{"compound": "an adlayer of atomic Br on Al-terminated D023-ZrAl3(110)", "system": "1.47 nm² cell", "method": "optB88-vdW//rev-vdW-DF2", "remark": "not checked against measurements", "mean formation energy per adsorbate (9.5 per nm², against Br2(g)) [eV]": -1.77, "mean formation energy per adsorbate (10.2 per nm², against Br2(g)) [eV]": -1.70}
{"compound": "ordered In0.75Al0.25As", "space_group": "P-43m, no. 215", "system": "Re(In) center, ordered alloy", "method": "DD-RSH-CAM", "lowest stable charge [e]": 0.00}
{"compound": "W(110)-(2×1) with 0.5 ML of O in threefold hollow sites", "system": "O atom (in CO; bonded to C) of reacted Mo(CO)6 (split into C5MoO5 (on O) and CO (on W)), surface coverage 0.88 nm⁻²", "method": "r²SCAN+rVV10", "remark": "other products may be lower", "bond length O-C [Å]": 1.17, "height above the adsorbate-free surface's top heavy atom [Å]": 1.6}
{"compound": "O vacancy near the SiO2 interface on the polar faces of 4H-SiC (model 3)", "system": "3.1 Å into amorphous SiO2 from interface 2, C face (000-1) of 4H-SiC against SiO2, site bonded to 2 Si, EF at the 4H-SiC VBM, O2 molecule reference", "method": "HSE", "remark": "one site in one model; not checked against measurements", "formation energy (charge 0) [eV]": 5.16}
{"compound": "m-ZrO2", "system": "(V(O)–La(Zr)) defect complex, charge -2, spin 1/2, on the O site with 3 Zr at a mean 2.09 Å, about C1 symmetry, nucleus: Zr with 7 O at 2.06 to 2.26 Å, 3.55 Å from the atom with the most spin", "method": "PBEsol on HSE06 geometries", "net spin on the atom (in its Voronoi cell) [electrons]": 0.009}
{"compound": "diamond cubic Si", "space_group": "Fd-3m", "system": "Zn on Si's site next to interstitial Co, net spin 1 μB at charge 0 and 2 μB at charge -1", "method": "HISS", "remark": "the spin is unsure", "mass-weighted displacement ΔQ between the charge states (0/-1) [amu^½ Å]": 1.69, "largest displacement of an atom between the charge states (0/-1) [Å]": 0.14}
{"compound": "chromium adatom on platinum (100)", "method": "r²SCAN+rVV10", "remark": "this method missed its lab check on metal adatoms", "adsorption energy from the free atom (negative if bound) [eV]": -4.397}
{"compound": "Hf–O bond cleavage in Hf(OH)3-OHf(OH)3 (a cluster model of HfO2) by HF2⁻ in aqueous solution", "system": "6 added explicit waters, c(etchant) = 1 mol/L, via initial addition of the new group to the metal", "method": "ωB97M-V/SMD//B3LYP-D4", "remark": "this method missed its lab check; the metal has fewer neighbors than in many solids, so may react far more easily than its film; the metal may hold too few waters; ωB97M-V's barriers on metals are below measured ones; forms with a further bridge, which can be much lower, were left out", "Gibbs energy barrier at 25 °C (largest rise from the reactants or any minimum reached first) [kJ/mol]": 55.8, "log10 of the Eyring rate per bond in s⁻¹ (25 °C, 1 mol/L of etchant)": 3.0}
{"compound": "Ru_W at the (103)[010] symmetric tilt grain boundary in C11b WSi2", "system": "one impurity atom per 1.00 nm²", "method": "GGA-PBEsol", "remark": "not checked against measurements", "segregation energy from a substitutional site in bulk WSi2 (negative if bound) (most stable site) [eV]": -0.44}
{"compound": "0.7 nm⁻² HCl adsorbed on β-Si3N4(0001) with 6.0 nm⁻² OH and 6.0 nm⁻² NH", "system": "cell area 1.50 nm²", "method": "r²SCAN+rVV10", "remark": "the starting surface has a lower form", "shift of the vacuum level from the unmodified surface (against the potential deep in the slab) [eV]": 0.43}
{"compound": "ordered Hf0.5Zr0.5O2", "space_group": "Pc, no. 7", "system": "(H(i)–C(O)) defect complex, O site, 2 Hf + 2 Zr neighbours at a mean 2.19 Å, net moment 1 μB at charge 0 and 0 μB at charge -1, metastable form at charge 0", "method": "r²SCAN", "remark": "one charge is never the lowest (negative U); such barriers missed their lab check, and real ones can be far lower", "classical capture barrier from the configuration-coordinate curves (electron capture at charge 0) [eV]": 0.70, "Marcus capture barrier (electron capture at charge 0) [eV]": 0.73}
{"compound": "gas-phase ion-pair formation e⁻ + ReO2(NMe2) → ReO2⁻ + NMe2⁺ (rearranged) + e⁻", "method": "r²SCAN-D4//ωB97X-D3(BJ)", "remark": "not checked against measurements", "thermochemical threshold energy at 0 K [eV]": 8.05}
{"compound": "the reaction AlH2Cl* → AlH2* + Cl* on Al/Ru-terminated RuAl(110)", "method": "harmonic transition-state theory on optB88-vdW//rev-vdW-DF2", "remark": "the same calculation in rev-vdW-DF2 missed its lab check on barriers", "log10 of the forward rate constant in s⁻¹ (200 °C)": 1.8, "log10 of the forward rate constant in s⁻¹ (300 °C)": 3.6, "log10 of the forward rate constant in s⁻¹ (400 °C)": 4.9, "log10 of the backward rate constant in s⁻¹ (300 °C, per site at unit coverages)": 10.9, "log10 of the reaction probability per collision from the gas (300 °C)": 0.0}
{"compound": "HfB2", "space_group": "P6/mmm, no. 191", "system": "Re diffusion via vacancies, replacing hafnium, with a hafnium-site vacancy as its partner", "method": "r²SCAN", "Bader charge of Re (in the lowest state) [e]": 0.56, "magnetic moment of Re (in the lowest state) [μB]": 0, "relaxation volume (in the lowest state) [Å³]": -8.9, "shortest Re-B distance (in the lowest state) [Å]": 2.44, "shortest Re-Hf distance (in the lowest state) [Å]": 3.09}
{"compound": "homogeneous gas-phase silylation step WOCl4 + Si2Cl6 → WO(SiCl3)Cl3 + SiCl4", "method": "ωB97M-V//ωB97X-D3(BJ)", "remark": "not checked against measurements", "activation enthalpy at 298 K (from separated reactants, singlet path) [kJ/mol]": 194.0}
{"compound": "AlN", "system": "(Si(Al)–Mg(Al)) defect complex, charge +1, spin 1/2, about C1 symmetry, nucleus: Al with 4 N at 1.86 to 1.91 Å, 1.91 Å from the atom with the most spin", "method": "r²SCAN on HSE06 geometries", "remark": "the isotropic part lacks core polarization", "isotropic ²⁷Al hyperfine coupling a [MHz]": -22.7, "axial ²⁷Al hyperfine coupling b (A∥ = a + 2b) [MHz]": 0.67}
{"compound": "Ca-substituted perovskite SrTiO3 (4 Ca on Sr sites per 8 formula units)", "system": "one quasi-random arrangement, film strained -2% biaxially in the (111) plane, P1 structure", "method": "LDA", "remark": "not checked against measurements", "calculated band gap [eV]": 2.16}
{"compound": "GaN(0001), with NH2 on three in four of the top Ga atoms and NH3 on the rest, after replacing 1.0 NH2 per nm² by Br", "system": "reaction NH2(surface) + HBr(g) → Br(surface) + NH3(g), 1.05 nm² cell", "method": "rev-vdW-DF2//r²SCAN+rVV10", "remark": "not checked against measurements; the polar slab has an unscreened field", "mean reaction energy (from zero up to this coverage) [eV]": -1.23}
{"compound": "amorphous indium gallium zinc oxide with an atomic ratio of In:Ga:Zn = 1:4:1", "system": "Ga atom (bonded to 4 O; 3.74 Å from the defect) at an O vacancy (charge 0; the missing O was bonded to 2 Ga and 1 Zn; nearest metals Ga at 1.5 Å, Ga at 1.6 Å, Zn at 2.2 Å, Zn at 3.6 Å and Zn at 3.6 Å)", "method": "r²SCAN", "remark": "such values missed their lab check; a learned potential made the glass", "quadrupole coupling C_Q of ⁷¹Ga [MHz]": 21.4, "field-gradient asymmetry η": 0.22}
{"compound": "monoclinic HfO2", "system": "(Zr(Hf)–Mg(Hf)) defect complex, charge -1, spin 1/2, about C1 symmetry, nucleus: O with 3 Hf at 2.04 to 2.18 Å, 2.71 Å from the atom with the most spin", "method": "r²SCAN on HSE06 geometries", "remark": "this charge is never the stable one; the sign means little, as η is near 1", "quadrupole coupling eQVzz/h of ¹⁷O [MHz]": 1.25}
{"compound": "TiSi", "space_group": "Pnma", "system": "Ru migration by the vacancy mechanism, on Ti's site, paired with a vacancy of Ti, axes b < c < a", "method": "PBEsol on r²SCAN geometries", "remark": "not checked against measurements; activation energies built on it missed their lab check", "migration barrier (along [010]) [eV]": 3.29, "upper bound on the migration barrier (in all three dimensions) [eV]": 3.78, "top of the highest hop in which the guest moves (above the lowest guest-vacancy pair) [eV]": 2.76}
{"compound": "ferroelectric Pca2_1 Hf0.5Zr0.5O2(001) film sandwiched between N-terminated TiN(111) electrodes under short-circuit conditions", "system": "8 cation planes thick, ordered alloy, rock-salt TiN strained to fit the film, abrupt single-domain model, polarization counted from cubic fluorite, with 1 O added for each outermost cation at its top interface", "method": "LDA on r²SCAN+rVV10 geometries", "remark": "not checked against measurements; an electrode reconstructed; sensitive to spin", "difference between the polarities in the two interfaces' mean electron barrier (polarized up minus down) [eV]": -1.72}
{"compound": "the gas-phase dissociative electron attachment e⁻ + PMe2(OiPr) → PMe(OiPr)⁻ + CH3", "method": "CCSD(T)//ωB97X-D3(BJ)", "remark": "not checked against measurements", "thermochemical threshold energy at 0 K [eV]": 2.47}
{"compound": "product-side complex on the gas-phase silylation pathway from Zn(C2H5)2 + Si2Cl6 to Zn(SiCl3)(C2H5) + SiCl3CH2CH3", "system": "2S+1 = 1", "method": "PW6B95-D3(BJ)//ωB97X-D3(BJ)", "remark": "not checked against measurements", "enthalpy at 298 K relative to the separated reactants [kJ/mol]": -109.8}
{"compound": "t-PbZr0.5Ti0.5O3(001) (space group P4mm) between Ni-terminated NiAl(001) electrodes in short circuit", "system": "17 cation planes thick, ending in (Zr,Ti)O2, ordered alloy, CsCl-type NiAl strained to fit the film, abrupt single-domain model", "method": "RPBE on r²SCAN+rVV10 geometries", "remark": "the same calculation in r2SCAN+rVV10 missed its lab check; carriers spilled into the film in r2SCAN+rVV10, so barriers and fields reflect a pinned band edge, not the interface; includes any change in the interface's bonding", "change in the electron barrier on polarization switching (pointing away from the electrode minus toward it) [eV]": 1.27}
{"compound": "surface reaction CH3CH2OH_ads → CH2CH2OH_ads + H_ads on Ir(111) with 2.9 × 10¹⁴ cm⁻² of preadsorbed CH2CHCH2", "system": "A = 1.03 nm²", "method": "RPBE//rev-vdW-DF2", "remark": "not checked against measurements", "reaction energy (each species adsorbed separately) [eV]": 0.84}
{"compound": "Sn on Zn's site with added H near the interface of amorphous Al2O3 on ZnO(11-20)", "system": "2.3 angstroms inside the ZnO from interface 1", "method": "HISS", "remark": "one site in one model; not checked against measurements", "binding energy (positive if bound) relative to a free H atom (charge +2 before and after) [eV]": 1.15, "binding energy (positive if bound) relative to a free H atom (charge +1 before and after) [eV]": 2.33, "binding energy (positive if bound) relative to a free H atom (Fermi level at the VBM of ZnO) [eV]": 4.71, "binding energy (positive if bound) relative to a free H atom (Fermi level at mid-gap of ZnO) [eV]": 2.99, "binding energy (positive if bound) relative to a free H atom (Fermi level at the CBM of ZnO) [eV]": 1.92}
{"compound": "gaseous YCl3(NMe3)", "system": "name: trichloro(trimethylamine)yttrium", "method": "ωB97M-V//ωB97X-D3(BJ)", "remark": "not checked against measurements", "vertical ionization energy [eV]": 10.85, "adiabatic ionization energy (the cation is in loosely held pieces) [eV]": 8.99, "adiabatic electron affinity [eV]": 0.23, "anion vertical detachment energy [eV]": 0.70}
{"compound": "reaction Cu(hfac)(cod)* → Cu(hfac)* + cod* on Al-terminated θ-CuAl2(001) precovered with 3.8 CH3 per nm²", "system": "1.83 nm² cell, cod: 1,5-cyclooctadiene, hfac: hexafluoroacetylacetonate", "method": "optB88-vdW//rev-vdW-DF2", "remark": "the same calculation in rev-vdW-DF2 missed its lab check on clean surfaces' barriers; the saddle has no imaginary mode on a rigid slab; the surface itself rearranges; the search may have missed a lower arrangement of the layer; the clean surface's value is doubtful; further bonds break past the saddle", "energy of the transition state less that on the clean surface, both relative to the gas [eV]": -0.24}
{"compound": "bare Ru(0001) surface", "system": "ordered monolayer of the thiol C6H5F9S (R-SH → RS* + ½ H2, R = 1H,1H,2H,2H-perfluorohexyl), 2.27 molecules/nm², 1 per cell", "method": "r²SCAN+rVV10 on rev-vdW-DF2 geometries", "remark": "this kind of calculation missed its lab check; such changes were mostly too negative", "change in work function on coating [eV]": -1.12}
{"compound": "reaction SiH2Cl2* → SiHCl2* + H* on Ru/Si-terminated CsCl-type RuSi(110) with 3.1 PF3 per nm² preadsorbed", "system": "A = 0.97 nm²", "method": "optB88-vdW//rev-vdW-DF2", "remark": "the same calculation in rev-vdW-DF2 missed its lab check on clean surfaces' barriers", "reverse activation barrier from the separately adsorbed products [eV]": 0.57, "energy of the transition state relative to the gas-phase reactant [eV]": -0.91, "energy of the transition state less that on the clean surface, both relative to the gas [eV]": 0.32}
{"compound": "intermediate in the aqueous cleavage of the Ge-Ge bond of GeH2(GeH3)-GeH3 (a cluster model of germanium) by OH⁻", "system": "2 further explicit waters, etchant at 1 mol/L, direct path with no adduct; at this point: with the bond broken and a new group on the center", "method": "ωB97M-V/SMD//B3LYP-D4", "intrinsic atomic orbital charge on the central Ge [e]": 0.68, "intrinsic atomic orbital charge on the leaving Ge [e]": -0.41, "Ge-O Wiberg bond order (new bond)": 0.72}